{"compound": "MoW2Nb (110)", "space_group": "F-43m", "system": "4.5 Å thick film", "method": "WC", "remark": "doubtful", "density of states within about 0.2 eV of the Fermi level [states/eV per atom]": 0.890}
{"compound": "Y4PdCu2Zn", "space_group": "R-3m", "system": "(11-20) surface, 7.3 Å film", "method": "DFT-HSE06", "density of states within about 0.2 eV of the Fermi level [states/eV per atom]": 0.709}
{"compound": "Mo4Nb", "system": "(010) slab, approx. thickness: 9 Å, orientation: {110} (parent cubic basis), substitution: Re for outermost Mo", "method": "DFT-PBEsol", "density of states within about 0.2 eV of the Fermi level [states/eV per atom]": 0.865}
{"compound": "Zn2ZrMg", "system": "(110) slab, around 12 Å in thickness", "method": "DFT (LDA)", "density of states within about 0.2 eV of the Fermi level [states/eV per atom]": 0.560}
{"compound": "Sr2IrGa2", "space_group": "C2/m", "system": "(010) surface, 4.3 Å film", "method": "HISS", "density of states within about 0.2 eV of the Fermi level [states/eV per atom]": 0.568}
{"compound": "CuAg4La5 (101)", "space_group": "P4/mmm", "system": "3.6 Å thick film", "method": "DFT-PBEsol", "density of states within about 0.2 eV of the Fermi level [states/eV per atom]": 1.688}
{"compound": "WPd2Ag", "space_group": "P4/mmm", "system": "(110) surface, 5.9 Å film", "method": "DFT-HSE06", "density of states within about 0.2 eV of the Fermi level [states/eV per atom]": 0.358}
{"compound": "Sr2Pt2GaAl", "space_group": "Ibam", "system": "(110) surface, 11.4 Å film", "method": "DFT-HSE06", "density of states within about 0.2 eV of the Fermi level [states/eV per atom]": 0.478}
{"compound": "Ag5In4", "space_group": "P-1", "system": "(001) surface, 8.8 Å film", "method": "DFT-PBEsol", "density of states within about 0.2 eV of the Fermi level [states/eV per atom]": 0.429}
{"compound": "Al2GaRu3 (010)", "space_group": "Cmmm", "system": "19.0 Å thick film", "method": "HSE03", "density of states within about 0.2 eV of the Fermi level [states/eV per atom]": 0.701}
{"compound": "In2NiDy", "space_group": "Cmcm", "method": "LDA (VWN)", "density of states within about 0.2 eV of the Fermi level [states/eV per atom]": 4.691, "spin polarisation near the Fermi level [%]": -89.05, "largest spin moment on one atom [μB]": 4.678}
{"compound": "RhAu3Cu4", "space_group": "C2/m", "system": "(100) surface, 4.0 Å film", "method": "r²SCAN+SOC", "density of states within about 0.2 eV of the Fermi level [states/eV per atom]": 0.541}
{"compound": "NaCl-type gadolinium phosphide (001)", "system": "11.3 Å thick film", "method": "PBEsol+SOC", "density of states within about 0.2 eV of the Fermi level [states/eV per atom]": 0.085, "largest spin moment on one atom [μB]": 6.760, "largest orbital moment on one atom, in size [μB]": 0.027}
{"compound": "SnIn (11-20)", "space_group": "P-6m2", "system": "19.4 Å thick film", "method": "HSE12", "remark": "doubtful", "density of states within about 0.2 eV of the Fermi level [states/eV per atom]": 0.482}
{"compound": "cerium disilicide (110)", "space_group": "I41/amd", "system": "8.6 Å thick film", "method": "BEEF-vdW", "remark": "doubtful: the average over energy may be far from the value at the Fermi level itself, and can even change the other way", "density of states within about 0.2 eV of the Fermi level [states/eV per atom]": 2.316}
{"compound": "Cu2Pt2Y (100)", "space_group": "I4/mmm", "system": "5.6 Å thick film", "method": "mTASK", "remark": "doubtful", "density of states within about 0.2 eV of the Fermi level [states/eV per atom]": 0.185}
{"compound": "Sn6GaIn8 (0001)", "space_group": "R-3", "system": "12.7 Å thick film", "method": "DFT-PBEsol", "density of states within about 0.2 eV of the Fermi level [states/eV per atom]": 0.497}
{"compound": "Ni2CoMo3Si3 (010)", "space_group": "Imm2", "system": "6.1 Å thick film", "method": "DFT (LDA)", "density of states within about 0.2 eV of the Fermi level [states/eV per atom]": 0.764}
{"compound": "SnPt2LaP (110)", "space_group": "P4/nmm", "system": "6.7 Å thick film", "method": "HISS", "remark": "doubtful", "density of states within about 0.2 eV of the Fermi level [states/eV per atom]": 0.329}
{"compound": "IST (100)", "space_group": "Immm", "system": "8.6 Å thick film", "method": "SCAN+rVV10", "density of states within about 0.2 eV of the Fermi level [states/eV per atom]": 0.260}
{"compound": "PdRh4Ta5 (110)", "space_group": "P4/mmm", "system": "8.0 Å thick film", "method": "DFT-PBEsol", "density of states within about 0.2 eV of the Fermi level [states/eV per atom]": 1.011}
{"compound": "MgLaPd", "space_group": "P-62m", "system": "(10-10) surface, 6.6 Å film", "method": "DFT-HSE06", "density of states within about 0.2 eV of the Fermi level [states/eV per atom]": 0.691}
{"compound": "HfCoGe", "space_group": "Pnma", "system": "(001) surface, 14.2 Å film", "method": "DFT (LDA)", "density of states within about 0.2 eV of the Fermi level [states/eV per atom]": 0.873}
{"compound": "Sc3Te4 (110)", "space_group": "C2/m", "system": "3.9 Å thick film", "method": "DFT-PBEsol", "density of states within about 0.2 eV of the Fermi level [states/eV per atom]": 0.965}
{"compound": "TiHfSiGe (010)", "space_group": "P21/m", "system": "5.5 Å thick film", "method": "DFT-r2SCAN", "density of states within about 0.2 eV of the Fermi level [states/eV per atom]": 0.331}
{"compound": "RhMo2V3 (101)", "space_group": "P4/mmm", "system": "11.5 Å thick film", "method": "HISS", "density of states within about 0.2 eV of the Fermi level [states/eV per atom]": 0.562}
{"compound": "Hf2V3Fe", "space_group": "P63/mmc", "system": "(10-10) surface, 13.3 Å film", "method": "HSEsol", "density of states within about 0.2 eV of the Fermi level [states/eV per atom]": 0.500}
{"compound": "RuTi3 (010)", "space_group": "Cmcm", "system": "4.4 Å thick film", "method": "DFT-PBEsol", "density of states within about 0.2 eV of the Fermi level [states/eV per atom]": 1.488}
{"compound": "In3Pt2Y2 (001)", "space_group": "C2/m", "system": "13.6 Å thick film", "method": "HISS", "density of states within about 0.2 eV of the Fermi level [states/eV per atom]": 0.438}
{"compound": "CuNiPdLa2 (010)", "space_group": "P21/m", "system": "8.3 Å thick film", "method": "DFT-r2SCAN", "density of states within about 0.2 eV of the Fermi level [states/eV per atom]": 0.728}
{"compound": "aluminum antimonide (010)", "space_group": "Cm", "system": "9.6 Å thick film", "method": "TM", "density of states within about 0.2 eV of the Fermi level [states/eV per atom]": 0.215}
{"compound": "GaZn8Au6 (10-11)", "space_group": "R-3", "system": "11.9 Å thick film", "method": "DFT-r2SCAN", "remark": "doubtful: the cells may differ in a second way, such as a distortion that only some of them made, so their differences needn't come from the stated change", "density of states within about 0.2 eV of the Fermi level [states/eV per atom]": 0.262}